Crystal, Space group, Functional, Remark, Result
SrLaIr, P21/m, r²SCAN, -, unscreened Drude ħω_p 2.38 eV; lowest principal unscreened plasma frequency 1.86 eV; lowest volume plasmon energy E_p 10.70 eV; fraction of incident sunlight absorbed by an opaque specimen 49 %; daylight transmittance of a 10 nm film 41 %; hyperbolic window width 0.00 eV
TaPd3Pt4, No. 139, r²SCAN, -, bulk resistivity times mean free path along the axis where the product is largest 26.5 ×10⁻¹⁶ Ω m²
Sr3Pd4Sn2, C2/m, r²SCAN, -, interband part of Im ε(ω) at a photon energy of 0.5 eV 50; interband part of Im ε(ω) at a photon energy of 0.75 eV 24; interband part of Im ε(ω) at a photon energy of 1 eV 22; interband part of Im ε(ω) at a photon energy of 1.25 eV 24; interband part of Im ε(ω) at a photon energy of 1.5 eV 17; interband part of Im ε(ω) at a photon energy of 2 eV 9.0
C10H15Br2Cl3O, P21, r²SCAN+rVV10 shifted to the HSE06 gap, -, refractive index at 589 nm at 11° to the c axis 1.66; refractive index along the b axis at 589 nm 1.71; principal refractive index at 589 nm (14° from a) 1.79
Sr5Rh14B10, No. 69, r²SCAN, -, Sr-4d N(E_F) per eV per Sr atom 0.089; Rh-4d N(E_F) per eV per Rh atom 0.20; B-2p N(E_F) per eV per B atom 0.13
Sr3Ga2Sn4, C2/m, r²SCAN, -, R at λ = 450 nm 57 %; R at λ = 550 nm 52 %; R at λ = 633 nm 52 %; R at λ = 650 nm 52 %
potassium barium orthophosphate, No. 62, r²SCAN + SOC, -, r²SCAN energy gap with spin-orbit interaction 5.91 eV
Mg2Pt2Al, No. 15, r²SCAN, -, mean net atomic charge of Mg from Bader analysis 1.61 e; mean net atomic charge of Pt from Bader analysis -2.48 e; mean net atomic charge of Al from Bader analysis 1.75 e
BaPdSbO6, No. 149, r²SCAN, "metallic, and in good metals electrons carry most of the heat", K/μ 4.05; longitudinal sound velocity 4.77 km/s; shear wave velocity 2.06 km/s; mean sound velocity v_m 2.32 km/s; Debye temperature θ_D 277 K; minimum phonon thermal conductivity 0.79 W/m-K
Ba2SnTe3, C2/c, r²SCAN+rVV10, -, calculated energy band gap 1.93 eV
Ca8InGa2, No. 12, r²SCAN, -, magnetization 0.027 T; spin polarization at the Fermi level 52 %
CaCo3Rh3As4, No. 187, r²SCAN, -, nearest-neighbour bond length d(Rh–As) 2.44 angstrom; nearest-neighbour bond length d(Co–As) 2.48 angstrom; nearest-neighbour bond length d(Ca–As) 2.99 angstrom